Simulation summary

r2SCAN+rVV10 predicts that ordered Sn₀.₅Ge₀.₅Te in #11 has a ΔHf of -0.1 eV atom⁻¹.

r2SCAN+rVV10 gives SnZnSe₃ in #17 a ΔHf of -0.6 eV atom⁻¹.

r2SCAN gives Ti₃Bi₃O₁₁ in #201 a ΔHf of -2.3 eV atom⁻¹.

rev-vdW-DF2 predicts that Hf₂CS₂ in #164 has a ΔHf of -1.3 eV atom⁻¹.